harmonic transition-state theory on optB88-vdW//rev-vdW-DF2 gives CH$_{3}$CHCH(ads) → CH$_{3}$CCH(ads) + H(ads) on tetragonal MoSi$_{2}$(110) (Mo/Si termination) (remark: the same calculation in rev-vdW-DF2 missed its lab check on barriers) a base-10 logarithm of the forward reaction rate constant in s⁻¹ at 200 °C of 10.3, a base-10 logarithm of the forward reaction rate constant in s⁻¹ at 300 °C of 10.7, a base-10 logarithm of the forward reaction rate constant in s⁻¹ at 400 °C of 11.0 and a log10 of the backward rate constant in site⁻¹ s⁻¹ at 300 °C and unit coverages of 6.1.